First-principles data

When orthorhombic Ce1 K3 P2 (space group Ibam) is calculated with r2SCAN+rVV10, the net magnetic moment μ is 0.00 μB per atom.

We ran r²SCAN on tetragonal Cu2 Mn1 S4 Zr1 (space group I-42m) and found that its net magnetic moment μ is 0.00 μB per atom.

When orthorhombic Eu2 Ge3 Li1 (space group Pnnm) is calculated with r²SCAN, the net magnetic moment μ is 0.00 μB per atom.

When tetragonal F8 Li2 Np1 Y1 (space group I-4) is calculated with r²SCAN, the net magnetic moment μ is 0.33 μB per atom.